DFT results

| Crystal | Space group | Case | measured | Method | Result |
|---|---|---|---|---|---|
| magnesium germanium phosphide (MgGeP2) | Pna21 | (010) facet, 16.3 Å film | bulk MgGeP2 (sphalerite, F-43m): band gap = 2.0 eV | hybrid DFT (HSE06) | computed Eg 2.10 eV |
| Ga3As2Sb (100) | I-4m2 | 6.3 Å film | - | DFT (PBE) | ionisation energy 4.73 eV |